Simulation summary

Cs1 H1 O7 S2 [P-1, No. 2]; HSE; calculated minimum direct energy gap 7.49 eV
B1 Mg1 Ni3 [Pm-3m, No. 221]; PET-OMat, quasi-harmonic to first order (on a structure that the potential relaxed and DFT didn't); direction-averaged linear CTE at 300 K (MLIP) 9.7 ppm/K; linear thermal expansivity α averaged over 300–1000 K with a machine-learned force field 11.0 ppm/K; mean Grüneisen constant at 300 K using a machine-learned force field 1.46; αa(300 K) from a machine-learned interatomic potential 9.7 ppm/K; linear thermal expansion coefficient along the b axis at 300 K from a machine-learned potential 9.7 ppm/K; αc (300 K, MLIP) 9.7 ppm/K
Nb2 Se3 [P21/m, No. 11]; r²SCAN; magnetic moment per atom 0.00 Bohr magnetons per atom
Cs1 Nb9 S18 [P-6m2, No. 187]; GGA-PBEsol; calculated density 3.37 g cm⁻³; density of states at the Fermi level 0.48 per eV per atom
Cd1 Cl4 Pb1 [I41/a, No. 88]; r2SCAN+rVV10; calculated E_gap 4.40 eV
ScMgPtTl [F-43m]; r²SCAN; magnetic moment per atom 0.00 Bohr magnetons per atom
Ag1 Nd1 O6 Ti2 [Cmcm, No. 63]; r²SCAN (remark: 4f moments left out); magnetic moment per atom 0.00 Bohr magnetons per atom
In4 Pd3 [P4/mmm, No. 123]; phonons alone in PBEsol, at 300 K; electronic mean free path ℓ at T = 300 K 8.2 nm
Ac3GaO6 [Cmc21]; r²SCAN; largest principal effective mass of holes 16.55 m₀; splitting between the top two valence bands at the VBM 0.09 eV; closest approach in energy of the next band to the lowest conduction band in the vicinity of the CBM 1.35 eV; minimum energy spacing between the highest and second-highest valence bands near the band edge 0.01 eV; absolute CBM offset between spin channels 0.00 eV; splitting between the spin-up and spin-down valence band maxima 0.00 eV
Be1 La1 Si3 Th1 [Imm2, No. 44]; isotropic Eliashberg theory in PBEsol; isotropic Migdal–Eliashberg critical temperature 0.0 K
AgSnSb3Te3 [R3m]; r2SCAN+rVV10; E_form -0.07 eV/atom
Mo2B (dimolybdenum boride) [Cmcm, No. 63]; time-dependent LDA; energy of the dominant peak in the electron energy-loss spectrum from time-dependent DFT 25.7 eV
YSc2OsC4 [Immm]; BEEF-vdW; E_form -0.34 eV/atom
Ra7BaPt [I4mm]; linear response in PBEsol; electron-phonon interaction constant λ 0.13
Pt1 Si2 [Fm-3m, No. 225]; r²SCAN; E_form -0.43 eV/atom
CsIBr2 [R-3m]; HSE; calculated E_gap 2.79 eV
GeSi4Te2 [R-3m]; r²SCAN; calculated density 4.27 g cm⁻³; atomization energy per atom 3.77 eV/atom; density of states at the Fermi level 0.05 per eV per atom
B2 Co2 Th1 [I4/mmm, No. 139]; r²SCAN; electrical resistivity due to phonon scattering at 300 K in the direction of highest conductivity, calculated with r²SCAN 7.26 μΩ·cm; ρ_max/ρ_min over crystal directions in r2SCAN 3.01; phonon-limited resistivity at 77 K from the Ziman formula (r2SCAN) 1.88 μΩ·cm; temperature coefficient of the phonon-limited resistivity at 300 K in r2SCAN 0.399 % per K; Drude momentum relaxation time at T = 300 K calculated with r²SCAN 20.0 fs; r2SCAN plasma frequency 4.32 eV
Cl1 O6 Ta1 Te2 [P-1, No. 2]; r2SCAN+rVV10 (remark: without LO-TO splitting); highest Γ-point phonon frequency 997 cm-1
Hf1 Re1 [Fd-3m, No. 227]; r²SCAN; calculated density 17.73 g cm⁻³; E_hull (compound itself excluded from the hull) 227 meV/atom; atomization energy per atom 7.08 eV/atom; density of states at the Fermi level 0.74 per eV per atom
Cu3 K1 S2 [C2/m, No. 12]; r²SCAN (remark: without LO-TO splitting); highest Γ-point phonon frequency 325 cm-1
Pt1 Si3 Sr1 [I4mm, No. 107]; r²SCAN; calculated density 6.59 g cm⁻³; E_hull (compound itself excluded from the hull) -22 meV/atom; atomization energy per atom 4.99 eV/atom; density of states at the Fermi level 0.30 per eV per atom
Na2 Pd1 Pt1 [P-6m2, No. 187]; the learned potential PET-MAD, at its own relaxed structure and not DFT's; equilibrium volume predicted by a machine-learned interatomic potential 16.82 Å³/atom; E_f (MLIP energies, MLIP-relaxed geometries) -0.146 eV/atom; machine-learned force field energy above the hull of competing phases at MLFF-optimised geometries 87 meV/atom
Mo1 O5 Te1 [P21, No. 4]; r2SCAN+rVV10; average volume per atom 14.0 Å³/atom
MoO3 (molybdenum trioxide) [Cmcm, No. 63]; HSE; calculated E_gap 2.68 eV [observed: MoO3 (Pnma): optical gap = 3.05 eV (direct edge, optical spectra)]
calcite-type InBO3 [R-3c]; r²SCAN; largest principal effective mass of holes 4.03 m₀; splitting between the top two valence bands at the VBM 0.57 eV; closest approach in energy of the next band to the lowest conduction band in the vicinity of the CBM 3.39 eV; minimum energy spacing between the highest and second-highest valence bands near the band edge 0.19 eV; absolute CBM offset between spin channels 0.00 eV; splitting between the spin-up and spin-down valence band maxima 0.00 eV
Cr1 Cs1 O6 Sb1 [P21/m, No. 11]; r²SCAN; calculated E_gap 2.47 eV
TlSr2CaCu2O7 [P4/mmm]; r2SCAN+rVV10, from the Fermi surface; average Drude plasma frequency 2.53 eV
Hg1 Pb1 Yb1 [P63/mmc, No. 194]; r²SCAN; magnetic moment per atom 0.00 Bohr magnetons per atom
Co1 Sc1 Sn1 [Pnma, No. 62]; r²SCAN; vF (rms) 4.18 10⁵ m/s
Ag2 Ca3 Li1 Pb3 [P-6m2, No. 187]; r²SCAN; magnetic moment per atom 0.00 Bohr magnetons per atom
SbF3 [C2/c]; HSE06+D3; calculated minimum direct energy gap 5.13 eV; calculated density 4.42 g cm⁻³; E_hull (compound itself excluded from the hull) 46 meV/atom [observed: SbF3 (Ama2): density = 4.38 g/cm³]